| Compound | Symmetry | Method | Result |
|---|---|---|---|
| orthorhombic CsCuPaTe<sub>3</sub> | Cmcm, No. 63 | r²SCAN+rVV10 | hole mass (along a) 45 m_e |
| monoclinic Br<sub>6</sub>S<sub>2</sub>Sn<sub>5</sub> | C2/m, No. 12 | r²SCAN+rVV10 | hole mass (along a) 0.54 m_e; hole mass (along b) 1.9 m_e; hole mass (normal to the ab plane) 9.8 m_e |